Simulation summary

calcite-type nitrate of soda, ε_biax = +1.5% in the (0001) plane / HSE06@PBE / computed smallest direct gap: 5.441 eV
Zn5SSe2Te2 [Imm2], -2.4% uniaxial strain along [100], other dimensions held / r²SCAN / mean distance to the nearest neighbour: 2.453 Å / shortest distance from Te to its first shell of neighbours: 2.581 Å / longest distance from Te to its first shell of neighbours: 2.591 Å
In2AlP3 [P3m1], on the lattice of In2AlAs3 / PBE0@PBE / computed smallest direct gap: 1.908 eV
GaB2Al3P6 [P31m] / PET-OMat-S (machine-learned potential) (remark: without LO-TO splitting) / top optical phonon: 658 cm⁻¹
hexagonal TaSe2 (tantalum(IV) selenide) [P6_3/mmc] / PBE+D3(BJ) (remark: without LO-TO splitting) / top optical phonon: 273 cm⁻¹
orthorhombic Ga2Al2SbAs3 [Fmm2] / GGA-PBEsol / computed band gap: 0.59 eV
osbornite (titanium(III) nitride), uniaxial [110] strain of +1%, laterally clamped / MEAM (force field) / lowest optical phonon at the zone centre (negative if imaginary): 530.0 cm⁻¹
Ruddlesden-Popper Ba2SnO4 [I4/mmm], -3% biaxial strain in the (110) plane / GGA-PBEsol / strain normal to the (110) plane: 2.384 %
CdZnCl4, sheet, +2% biaxial strain in its plane / optB88-vdW / electron affinity: 4.34 eV
cubic Ca-In compound CaIn [Pm-3m] / GGA-PBE / volume: 28.8 Å³ per atom
tetragonal MgSc2O4 (magnesium scandium oxide) [I4/mmm] / GGA-PBE / computed band gap: 2.50 eV
marcasite-type osmium diantimonide, uniaxial [100] strain of +1% / r²SCAN (remark: without LO-TO splitting) / top optical phonon: 232 cm⁻¹